{"formula": "Zn2HfO4", "sg": "Imma", "xc": "HISS", "remark": "without LO-TO splitting", "highest phonon wavenumber at q = 0 (without LO–TO splitting) [cm-1]": 710}
{"formula": "Li2ZnSiTe4", "sg": "I-42m, no. 121", "xc": "PBEsol", "Hill-averaged shear modulus G_H [GPa]": 11.56, "Young's modulus (Voigt–Reuss–Hill average) [GPa]": 30.94, "second-order elastic constant C11 [GPa]": 46.16, "second-order elastic constant C12 [GPa]": 32.26, "second-order elastic constant C13 [GPa]": 22.76}
{"formula": "Sr2AgAuCu2Si4", "sg": "C222", "xc": "HSEsol", "calculated electronic band gap [eV]": 0.00}
{"formula": "CsNbO3", "sg": "P4mm, no. 99", "xc": "HSE06", "calculated density [g/cm3]": 5.024, "average nearest-neighbor distance ⟨d_NN⟩ [angstrom]": 2.109, "unit-cell parameter a [angstrom]": 3.814, "c lattice constant [angstrom]": 6.223, "average distance from the Cs site to its 12 nearest neighbors [angstrom]": 3.337}